Computed values

When the band of the O-H stretch of weakly hydrogen-bonded OH bonded to Si (the lower in wavenumber of 2 such; one mode per cell) at the reacting site before the step O-H* + Ru(EtCp)(dmpd) → O-Ru(dmpd)* + EtCpH (dmpd = 2,4-dimethylpentadienyl) on α-cristobalite SiO2(101) with 4.9 single silanols per nm² (1.6 nm² cell) is calculated with rev-vdW-DF2, the average length of the stretching bonds is 0.981 Å.
When the band of the antisymmetric N-H stretch of weakly hydrogen-bonded NH2 bonded to Si (3 modes per cell) at the reacting site before the step N-H* + SiPh(OMe)3 → N-SiPh(OMe)2* + MeOH on (0001) face of beta-Si₃N₄ carrying 6.0 NH₂ sites and 6.0 NH sites per nm² (1.5 nm² supercell) is calculated with PBEsol, the average length of the stretching bonds is 1.023 Å.